{"formula": "Ca6MnN5", "sg": "P63/mcm", "xc": "r²SCAN and PBEsol+U", "wavenumber of the highest-lying longitudinal polar phonon [1/cm]": 773}